Simulation summary

DFT-r2SCAN gives the Σ3(22-1)/(001)[1-10] asymmetric tilt GB in bcc Ta a closest Ta-Ta approach of 2.55 Å.